* rutile (TiO2), gap: own, wavelength: 633, pitch: 285, height: 316: Meep, on r²SCAN zone efficiency of a planar lens at 633 nm 79.9 %
* calciotantite (CaTa4O11): Meep, on r²SCAN+rVV10 with the gap of HSE06 zone efficiency of a planar lens at 633 nm 33.1 %
* orthorhombic La2Ti2O7 [#36], gap: G0W0, wavelength: 633, pitch: 285, height: 316: Meep, on r²SCAN with the gap of G₀W₀@r²SCAN zone efficiency of a planar lens at 633 nm 36.9 %
* SiS2 [#43]: Meep, on r²SCAN with the gap of HSE06 zone efficiency of a planar lens at 633 nm 41.9 %
* Sr2InTaO6 [#87]: Meep, on r²SCAN with the gap of HSE06 zone efficiency of a planar lens at 633 nm 25.1 %
* SrBi2O4 [#12]: Meep, on r²SCAN+rVV10 with the gap of HSE06 zone efficiency of a planar lens at 633 nm 39.7 %
* MgCd2ZnTe4 [I-4], gap: HSE06, wavelength: 633, pitch: 285, height: 316: an index that was given by hand (remark: with an index that was given by hand) zone efficiency of a planar lens at 633 nm 69.1 %, 633 nm refractive index (RI) of the film 2.70, imaginary refractive index k of the film at 633 nm 0.00
* orthorhombic GeS2: Meep, on r²SCAN with the gap of HSE06 zone efficiency of a planar lens at 633 nm 48.5 %
* Mg2ZnP2 [#156], gap: G0W0, wavelength: 633, pitch: 285, height: 316: Meep, on r²SCAN with the gap of G₀W₀@r²SCAN zone efficiency of a planar lens at 633 nm 78.3 %
* BaCaTi2O6 [#38]: Meep, on r²SCAN with the gap of HSE06 zone efficiency of a planar lens at 633 nm 33.6 %
* BaCdSe2 [#62]: Meep, on r²SCAN+rVV10 with the gap of HSE06 zone efficiency of a planar lens at 633 nm 67 %
* Mg2Cd2TeSe3 [#115]: Meep, on r²SCAN+rVV10 with the gap of HSE06 zone efficiency of a planar lens at 633 nm 60.8 %
* Li2Ti6O13 [C2/m]: Meep, on r²SCAN with the gap of HSE06 zone efficiency of a planar lens at 633 nm 33.3 %
* Pb2YSbO6 [#15]: Meep, on r²SCAN with the gap of HSE06 zone efficiency of a planar lens at 633 nm 43.3 %
* Au2Ta4O11 [#9]: Meep, on r²SCAN with the gap of HSE06 zone efficiency of a planar lens at 633 nm 54 %
* CdAlSbS [#31]: Meep, on r²SCAN+rVV10 with the gap of HSE06 zone efficiency of a planar lens at 633 nm 61.8 %
* SrPbTi2O6 [Amm2], gap: HSE06, wavelength: 633, pitch: 285, height: 316: Meep, on r²SCAN with the gap of HSE06 zone efficiency of a planar lens at 633 nm 52 %
* SrMo5O8 [#14], gap: HSE06, wavelength: 633, pitch: 285, height: 316: an index that was given by hand (remark: with an index that was given by hand) zone efficiency of a planar lens at 633 nm 25.9 %, 633 nm refractive index (RI) of the film 3.81, imaginary refractive index k of the film at 633 nm 0.20
* layered perovskite K2La2Ti3O10: Meep, on r²SCAN with the gap of HSE06 zone efficiency of a planar lens at 633 nm 34.2 %